Within DFT-HSE06, Ag2ZnSnS4 (I-42m) is found to have a computed band gap Eg of 1.40 eV. Br1 Cl4 I1 Rb2 Se1 (I4mm) (+2.25% shear, axes [100] and [001]) was studied in AM05, where its computed band gap Eg equals 1.77 eV. La2Zr2O7 (Fd-3m) was studied in DFT-HSE06, where its computed band gap Eg equals 5.66 eV. Br6 Pb1 Sn1 Tl2 (R3) was studied in DFT-HSE06, where its computed band gap Eg equals 2.73 eV. Within DFT-HSE06, Pt1 V2 Zn5 (C222) is found to have a computed band gap Eg of 0.00 eV. Within SOGGA, Al3 Mo2 (Fdd2) is found to have a computed band gap Eg of 0.00 eV. Within rVV10, F1 Se2 (C2/m) is found to have a computed band gap Eg of 0.00 eV. Within TPSSh, Au1 Rb3 S1 Se1 (R3c) is found to have a computed band gap Eg of 3.08 eV. Mg2ZnS2Te (Cmc21) was studied in HSE12, where its computed band gap Eg equals 3.79 eV. Al1 Cd4 In1 Si2 Sr2 (C2) (constrained to the Sr2Zn4AlInSi2 lattice) was studied in DFT-r2SCAN, where its computed band gap Eg equals 0.00 eV. Within DFT-HSE06, Ruddlesden-Popper Ba2SnO4 (I4/mmm) is found to have a computed band gap Eg of 4.34 eV. K1 Li1 O1 (Cmce) was studied in DFT-HSE06, where its computed band gap Eg equals 4.12 eV.